Computed values

formula, space group, system, functional, result
Ca2IrAs, Cmcm, -, r2SCAN+rVV10, ΔE_f -0.86 eV/atom
Li2CuVO4, Pmn21, -, DFT (r2SCAN), net spin moment 0.00 μB per atom
hafnium nitride Hf₁₅N₁₆, "Im-3m, #229", (100) slab, DFT (r2SCAN), surface energy γ 1.60 J/m^2
platinum zinc germanide Pt₅Zn₂Ge, "Pbam, #55", -, DFT (r2SCAN), calculated E_g 0.00 eV
Li₁₆Zn₈Al₁₆Se₃₇S₂, "P1, #1", -, hybrid DFT (HSE06), "calculated smallest direct band-gap energy E_g,dir 3.18 eV; calculated SOC-corrected band gap 3.14 eV"
Ru-Zn compound Ru₃Zn, "Pbcm, #57", -, DFT (r2SCAN), theoretical density 11.29 g/cm^3; energy relative to competing phases 115 meV atom⁻¹; crystal binding energy relative to isolated atoms 5.03 eV/atom; D(E_F) 0.89 per eV per atom
ScZrAsP, "P4/nmm, #129", -, r2SCAN+rVV10, G-modulus 75 GPa; Young modulus 186 GPa
cubic perovskite LaAlO₃, -, -, r2SCAN+rVV10, net spin moment 0.00 μB per atom
BaSrCdMoO₆, "P2₁, #4", -, r2SCAN+rVV10, ΔE_f -2.58 eV/atom
Nb-Ag compound Nb₃Ag, "P4/nmm, #129", (001) slab, DFT (r2SCAN), surface energy γ 1.04 J/m^2
Ba₃LaBC₂₅F₅, "P1, #1", -, DFT (r2SCAN), average volume per atom 11.8 Å³ per atom
mercury tin arsenide HgSn₁₀As₃₀, "R-3m, #166", -, r2SCAN+rVV10, theoretical density 5.96 g/cm^3; energy relative to competing phases 42 meV atom⁻¹; crystal binding energy relative to isolated atoms 3.12 eV/atom; D(E_F) 0.25 per eV per atom
RbGa₂Al₅O₂N₆, "I-4m2, #119", -, r2SCAN+rVV10, G-modulus 83 GPa; Young modulus 211 GPa
CsAsF6, R-3, -, DFT (r2SCAN), net spin moment 0.00 μB per atom
platinum germanide PtGe₂, "Pnnm, #58", -, DFT (r2SCAN), net spin moment 0.00 μB per atom
Nb2Se, P4/ncc, (001) surface, r2SCAN+rVV10, electron work function 4.05 eV
rubidium tantalum nitride RbTaN₂, "Pna2₁, #33", -, DD-RSH-CAM with spin-orbit coupling, offset of the lowest direct gap above the band gap calculated with DD-RSH-CAM 0.06 eV
zirconium tantalum carbide Zr₃TaC₄, "C2/m, #12", -, DFT (r2SCAN), theoretical density 8.35 g/cm^3; energy relative to competing phases -1 meV atom⁻¹; crystal binding energy relative to isolated atoms 7.90 eV/atom; D(E_F) 0.20 per eV per atom
magnesium tin oxide Mg₃Sn₅O₁₃, "P-1, #2", -, BEEF-vdW, ΔE_f -1.92 eV/atom
barium gallium niobium oxide Ba₂GaNbO₆, "P-3m1, #164", -, DFT (r2SCAN), G-modulus 77 GPa; Young modulus 197 GPa
MgPd2Ga, Fm-3m, (110) surface, "BEEF-vdW, on RPBE's structures", H adsorption energy (BEEF-vdW) -0.13 eV; BEEF-vdW adsorption energy of CO -0.60 eV; BEEF-vdW adsorption energy of H relative to that of CO 0.46 eV
Ir₂Si₃S₃, "R-3, #148", -, DFT (r2SCAN), ΔE_f -0.74 eV/atom
tantalum niobium nitride TaNbN₂, "P6₃mc, #186", -, DFT (r2SCAN), bulk modulus B 346 GPa
Rh4Zr3Te4, I-42m, -, DFT (r2SCAN), G-modulus 48 GPa; Young modulus 127 GPa